PBE0-D3(BJ)/SMD//B3LYP-D4 predicts that the H₃O⁺-promoted hydrolysis of the Si–N bond of the Si3N4 model cluster Si(NHSiH₃)₂(NH₂)-NHSiH₃ in water (associative pathway, 3 additional explicit waters, etchant concentration 1 mol/L) (remark: this method missed its lab check) has a Gibbs energy of the third intermediate relative to the separated reactants (adduct, 25 °C) of -18.5 kJ/mol and a Gibbs energy of the fourth intermediate relative to the separated reactants (adduct, 25 °C) of -22.8 kJ/mol.

rev-vdW-DF2 predicts that the band of the bend of OH bonded to Ga (one mode per cell) at the reacting site after the step O-H* + Si(OEt)4 → O-Si(OEt)3* + EtOH on amorphous InGaZnO₄ with 6.9 OH/nm² (A_cell = 1.2 nm²) (remark: not checked against measurements; one small patch, and a learned potential made the glass; the product may have lower forms) has an infrared intensity (per cell, field normal to the surface) of 32 km/mol.

DFT-HSE06 predicts that the (Va_P–Hᵢ) defect complex in zinc-blende InP [F4̄3m, #216] (charge +1, spin 1/2, about Cs symmetry, nucleus: In with 3 P at 2.56 to 2.60 Å, with the most spin) (remark: this charge is never the stable one; the isotropic part lacks core polarization) has a principal ¹¹⁵In hyperfine value (smallest in size) of 2545 MHz, a principal ¹¹⁵In hyperfine value (middle in size) of 2549 MHz and a principal ¹¹⁵In hyperfine value (largest in size) of 2907 MHz.

r2SCAN ΔSCF on r2SCAN+rVV10 geometries predicts that a Cl atom (in Cl4H3N2Si2; bonded to Si; one of 4 alike) of the adsorbed product of the step N-Si(SiCl3)Cl2* + N2H4 → N-Si(SiCl3)Cl(NHNH2)* + HCl (earlier: Si2Cl6 binds at N-H and loses Cl as HCl; SiCl3 = trichlorosilyl) on β-Si₃N₄(0001) slab terminated by 6.0 NH₂ and 6.0 NH per square nanometer of surface (adsorbed at an areal density of 0.67/nm²) (remark: not checked against measurements; the product may have lower forms) has a core-level Cl 2p3/2 binding-energy shift (relative to Cl bonded to Si in gaseous Si2Cl6) of -1.81 eV, an initial-state part of the Cl 2p3/2 shift (relative to Cl bonded to Si in gaseous Si2Cl6) of -1.02 eV and a final-state (screening) part of the Cl 2p3/2 shift (relative to Cl bonded to Si in gaseous Si2Cl6) of -0.79 eV.

r2SCAN+rVV10 predicts that non-polar orthorhombic (Pbcn) HfO2 with C on 3.12% of the anion sites and compensating vacancies on 3.12% of the O sites (no applied stress or strain, modeled with a Hf₃₂C₂O₆₀ cell) has a volume per cation site of 36.62 Å³.

rev-vdW-DF2//r2SCAN+rVV10 predicts that GeH₄ adsorbed on the hydroxylated monoclinic HfO₂ (001) surface (7.6 bridging OH/nm²) (non-dissociative adsorption, θ = 0.95 nm⁻²) (remark: not checked against measurements) has an adsorption energy (negative if bound) of -0.26 eV.

DFT-PBEsol predicts that the band of the bend of OH bonded to Si (the higher in wavenumber of 2 such; one mode per cell) at the reacting site after the step O-H* + Hf(OiPr)4 → O-Hf(OiPr)3* + iPrOH on α-cristobalite SiO2(101) with 4.9 single silanols per nm² (1.6 nm² cell) (remark: such values missed their lab check in r2SCAN+rVV10; another conformer than in r2SCAN+rVV10; the product may have lower forms) has a harmonic wavenumber of 1093 cm-1.

CCSD(T)//ωB97X-D3(BJ) predicts that the gas-phase formation of Sn(NH₂NH)(CH₃)₃ and CH₄ from Sn(CH₃)₄ and N₂H₄ by protonolysis (remark: the same calculation in ωB97M-V missed its lab check on activation energies; its basis overbinds saddles with such heavy atoms, so the barrier is probably too low) has an activation enthalpy at 298 K (from separated reactants, singlet path) of 165.3 kJ/mol.

r2SCAN+rVV10 predicts that the reaction H2O(g) + CH3* → OH* + CH4(g) (exchange with a surface group; the molecule's H atom bonds to the surface group's C atom, and the rest of the molecule stays on the surface) at a surface In atom on (0001) surface of InN, hydrogen-terminated away from the reaction site (3/4 ML H, with an H-terminated In neighbour, 1.30 nm² supercell) (remark: not checked against measurements) has an adsorption energy before reaction (negative if bound) of -1.14 eV, a reaction energy (from the separated reactants to the separated products) of -1.00 eV, a reaction energy (from the separated reactants to the adsorbed products, before desorption) of -0.97 eV and a desorption energy of the gaseous product of -0.03 eV.

RPBE//rev-vdW-DF2 predicts that adsorbed CHNH₂ → adsorbed CNH₂ + adsorbed H on η2-CuAl(001) with Al/Cu termination, lattice axes labelled so that b < c < a has an activation barrier from the adsorbed reactant of 1.44 eV.

RPBE ΔSCF on r2SCAN+rVV10 geometries predicts that an O atom (bonded to S, and to Ti of the surface) of intact adsorbed SOCl2 on bare TiN(100) surface (adsorbed at an areal density of 0.86/nm²) (remark: not checked against measurements; partly dissociated, with a bond stretched by over 18%; at best metastable, as a reacted form is lower) has a core-level O 1s binding-energy shift (relative to O bonded to S in gaseous SOCl2, after adding the adsorbate-free surface's work function) of -5.27 eV.

r2SCAN on HSE06 geometries gives the (B_C–Be_Si) defect complex in 4H-SiC (4H polytype, charge -2, spin 1/2, on the hexagonal site of Si and the quasi-cubic site of C, about Cs symmetry, nucleus: C with 4 Si at 1.88 to 1.91 Å, 3.08 Å from the atom with the most spin) (remark: in a test radical the isotropic part was over 25% off the all-electron value) an isotropic ¹³C hyperfine coupling a of 17.4 MHz and an axial ¹³C hyperfine coupling b (A∥ = a + 2b) of 2.96 MHz.

DFT-PBEsol predicts that a single indium adatom at the B-type step edge, with its triangular microfacet, on ruthenium (0001) (remark: the same calculation in r2SCAN+rVV10 missed its lab check on metal adatoms) has an adsorption energy at the step's foot, from the free atom (negative if bound) of -4.168 eV.

LDA on rescaled PBEsol geometries gives the step along [1-11] on the (110) surface of W [Im-3m] (unreconstructed, one layer high) (remark: not checked against measurements; not resolved from the numerical error) a step-step repulsion coefficient A (in an energy per length of A/w² for terraces of width w) of -97 meV Å.

r2SCAN ΔSCF on r2SCAN+rVV10 geometries gives a C atom (bonded to H and 2 C) of intact adsorbed hexafluoroacetylacetone (enol) on bare Ge(100) slab with p(2×2) dimer buckling (adsorbed at an areal density of 0.78/nm²) (remark: its lab check passed, but had no case like this) a core-level C 1s binding energy (from the vacuum level of the adsorbate-free surface, calibrated to one measured line) of 289.31 eV.

ωB97M-V/SMD//B3LYP-D4 predicts that the cleavage of the Si–N bond by aqueous F⁻ in the Si(OH)₃-N(CH₃)SiH₃ cluster model of SiCN (associative pathway, 3 additional explicit waters, etchant concentration 1 mol/L) (remark: this method missed its lab check) has a Gibbs energy of the reactant complex relative to the separated reactants (25 °C) of 15.5 kJ/mol, a Gibbs energy of the first transition state relative to the separated reactants (Si-F forms, 25 °C) of 46.4 kJ/mol, a Gibbs energy of the first intermediate relative to the separated reactants (adduct, 25 °C) of 33.3 kJ/mol, a Gibbs energy of the second transition state relative to the separated reactants (H transfer, 25 °C) of 61.6 kJ/mol, a Gibbs energy of the second intermediate relative to the separated reactants (adduct, 25 °C) of 47.1 kJ/mol and a Gibbs energy of the third transition state relative to the separated reactants (H transfer, 25 °C) of 51.6 kJ/mol.

RPBE//rev-vdW-DF2 gives MoH2Cp2 adsorbed on Mo(110) precovered with 4.6 H per nm² (lateral cell area: 1.75 nm²) (remark: the same calculation in rev-vdW-DF2 missed its lab check on clean surfaces; an adsorbate's ring lies on the surface, and has nearly left its metal; an adsorbed state may be short-lived; it may split as it lands) a change in adsorption energy from the clean surface (positive if weaker) of 0.16 eV.

PBEsol ΔSCF on r2SCAN+rVV10 geometries predicts that a Cl atom (bonded to 2 In of the surface) of reacted HfCl4 (split into Cl3Hf (on In and O) and Cl (on In)) on pristine bixbyite-type In₂O₃(111) (adsorbed at an areal density of 0.56/nm²) (remark: its lab check passed, but had no case like this; other products may be lower) has a core-level Cl 2p3/2 binding energy (from the vacuum level of the adsorbate-free surface, calibrated to one measured line) of 203.37 eV.

DFT-r2SCAN predicts that bromine at the coincidence-lattice interface between the (001) faces of Mo and TiN (areal solute density 1/0.79 nm⁻², commensurate 8:9 surface cells, θ = 45°, ε(TiN) = -0.7%, -0.7%) (remark: not checked against measurements; an idealized interface, with no sites tried inside the TiN) has a segregation energy from a substitutional site in bulk Mo (negative if bound) (most stable site) of -3.02 eV.

HISS predicts that the oxygen-vacancy–fluorine complex near the interface of a-Al₂O₃-capped β-Ga₂O₃(2̄01) (d_int = 1.0 Å (in a-Al₂O₃, from interface #2)) (remark: one site in one model; shallow levels aren't counted) has a stable charge across the gap of β-Ga2O3 of 1 e.

HSE06 on r2SCAN geometries predicts that an O atom (neighbours Ga at 1.92 Å (which has 5 O), Zn at 2.07 Å (4 O), In at 2.12 Å (4 O), Zn at 2.25 Å (5 O); 3.31 Å from the defect) at an O vacancy (charge 0; the missing O was bonded to 3 In; nearest metals In at 1.9 Å, In at 1.9 Å, In at 2.3 Å, Zn at 3.5 Å and Zn at 3.5 Å) in amorphous oxide with a metal composition of In:Ga:Zn = 3:1:2 (remark: such values missed their lab check; a learned potential made the glass; the sign means little, as η is near 1) has a quadrupole coupling C_Q of ¹⁷O of 3.51 MHz and a field-gradient asymmetry η of 0.90.

PBEsol on HSE06 geometries gives a Si dangling bond (backed by three N) with B in place of the Si (charge -2; 6.6 Å into the amorphous Si3N4 from the interface; nearest its centre are B at 0.0 Å, N at 1.5 Å and N at 1.5 Å) in a stack of SiO₂/Si₃N₄ (remark: atoms' shifts narrowly missed their lab check; one small model of the interface; its carriers may lie in a trap of the stack's own) an initial-state Si 2p binding-energy shift caused by the defect (one atom 2.8 Å from the defect's centre, the 3rd highest in value of 4 sorts there) of -1.16 eV, an initial-state Si 2p binding-energy shift caused by the defect (one atom 2.8 Å from the defect's centre, the 2nd highest in value of 4 sorts there) of -0.72 eV, an initial-state Si 2p binding-energy shift caused by the defect (one atom 2.8 Å from the defect's centre, the highest in value of 4 sorts there) of -0.64 eV, an initial-state Si 2p binding-energy shift caused by the defect (one atom 2.9 Å from the defect's centre) of -1.90 eV, an initial-state N 1s binding-energy shift caused by the defect (one atom 3.1 Å from the defect's centre) of -0.86 eV and an initial-state N 1s binding-energy shift caused by the defect (one atom 3.2 Å from the defect's centre) of -1.17 eV.

r2SCAN ΔSCF gives the (Hf_Al–Zn_Al) defect complex in corundum (Al₂O₃) (charge 0, atom: O with 2 Al at 1.84 Å, 1 Hf at 2.05 Å and 1 Zn at 2.31 Å, 2.0 Å from the defect) (remark: such values missed their lab check) a core-level O 1s binding-energy shift (relative to the perfect crystal) of -0.40 eV, an initial-state part of the O 1s shift (relative to the perfect crystal) of -0.08 eV and a final-state (screening) part of the O 1s shift (relative to the perfect crystal) of -0.32 eV.

optB88-vdW//rev-vdW-DF2 gives the reaction Rh(Me-amd)(CO)2* → Rh(CH3NC(CH3)NCH2)(CO)2* + H* on Rh(111) (Me-amd: N,N'-dimethylacetamidinate) (remark: the same calculation in rev-vdW-DF2 missed its lab check; a ligand is bound by another atom than usual) an activation barrier from the adsorbed reactant of 0.71 eV.